{"compound": "Pd1 Pt2", "space_group": "I4/mmm, tetragonal", "system": "neutral missing platinum atom (VPt), 27-atom cell, Pd-rich", "method": "r2SCAN-L", "remark": "doubtful: it includes the strain energy of another functional's geometry", "formation energy E_f [eV]": 0.69}
{"compound": "Co2 Ge1 Ir2 O12 Pb1", "space_group": "P31m, trigonal", "method": "LDA", "remark": "doubtful: it includes the strain energy of another functional's geometry", "E_form [eV/atom]": -1.29}
{"compound": "Sr5InGa5", "space_group": "P-6m2", "system": "neutral He interstitial, 33-atom cell", "method": "vdW-DF2", "electronic density of states near the Fermi level (within about 0.4 eV) [states/eV per atom]": 0.534}
{"compound": "Y5Ir2", "system": "(001) film, about 7 Å thick", "method": "PBEsol", "computed E_gap [eV]": 0.00}
{"compound": "Ag2 Mg6 Rh1", "space_group": "P-3m1, trigonal", "method": "PET-MAD-S 1.6 (machine-learned potential)", "bulk modulus B0 [GPa]": 60}
{"compound": "Ge1 Ni4 Zn3", "space_group": "I4/mmm, tetragonal", "system": "(100) surface plane, 3.8 Å film", "method": "HISS", "remark": "doubtful", "electronic density of states near the Fermi level (within about 0.2 eV) [states/eV per atom]": 0.342}
{"compound": "Zn2SiO4-V", "space_group": "Imma", "system": "B substituting for Si, 1 in 4", "method": "HSE06", "remark": "doubtful", "M_tot per cell [μB]": 0.000, "maximum atom-resolved spin moment [μB]": 0.179}
{"compound": "Ta4MoC4", "space_group": "I4/m", "system": "(100) surface, 6.9 Å film", "method": "r2SCAN", "surface energy per unit area [J m⁻²]": 2.76}
{"compound": "Cu2 Pt9 Ta1", "space_group": "P4/mmm, tetragonal", "system": "molybdenum atom occupying a tantalum lattice site (MoTa), 1 in 4", "method": "PBEsol", "electronic density of states near the Fermi level (within about 0.4 eV) [states/eV per atom]": 0.885}
{"compound": "Ag1 Ba2 Cu1 F12 Ni2", "space_group": "C2, monoclinic", "method": "HSE06", "net magnetic moment μ [μB/atom]": 0.22}
{"compound": "ordered Ba0.5Sr0.5Ga3In", "space_group": "P4mm, tetragonal", "method": "PBEsol", "remark": "doubtful", "electronic density of states near the Fermi level (within about 0.4 eV) [states/eV per atom]": 0.310}
{"compound": "Mg1 Rh1 Y1", "space_group": "P-62m, hexagonal", "system": "(10-10) surface plane, 12.5 Å film", "method": "HSE06", "remark": "doubtful: it includes the strain energy of another functional's geometry", "surface energy per unit area [J m⁻²]": 1.15}
{"compound": "B2 Mo3", "space_group": "P4/mbm, tetragonal", "system": "aluminum atom occupying a molybdenum lattice site (AlMo) (6-fold site), 1 in 18", "method": "r2SCAN", "substitutional energy [eV]": 0.91}
{"compound": "Fe1 Rh1 Ti4", "space_group": "P4/mmm, tetragonal", "system": "(101) surface plane, 8.6 Å film", "method": "HSE06", "remark": "doubtful: it includes the strain energy of another functional's geometry", "surface energy per unit area [J m⁻²]": 2.63}
{"compound": "S2 Sc3", "space_group": "R-3c, rhombohedral", "method": "r2SCAN+D3(BJ)", "V/N [Å³/atom]": 19.6}
{"compound": "Ag2 Se1 Sn1 Te2", "space_group": "Cm, monoclinic", "system": "copper atom occupying a silver lattice site (CuAg), 1 in 12", "method": "HSE06", "computed maximum bandgap in the neighbourhood of the Fermi energy [eV]": 0.442, "computed energy of the lowest unoccupied state relative to the highest occupied state [eV]": 0.442}